Calculated properties

NpFe2Ge2 in C2/m was studied in r²SCAN, where its compression modulus equals 101 GPa. Cu<sub>2</sub>Cr<sub>3</sub>TaS<sub>8</sub> in R-3m was studied in r²SCAN, where its compression modulus equals 97 GPa. Mo2NiB2 in Immm was studied in r²SCAN, where its compression modulus equals 315 GPa. Ti<sub>5</sub>GaAl<sub>4</sub> in P4/mmm was studied in r²SCAN, where its compression modulus equals 123 GPa. W<sub>2</sub>MoCoB<sub>3</sub> in Cmcm was studied in r²SCAN, where its compression modulus equals 350 GPa. Within r2SCAN+rVV10, Li2TlPSe4 in I-42m is found to have a compression modulus of 30 GPa. Within r²SCAN, Y<sub>4</sub>C<sub>3</sub> in I-43d is found to have a compression modulus of 81 GPa. Within r²SCAN, BaZnGe in P6<sub>3</sub>/mmc is found to have a compression modulus of 45 GPa.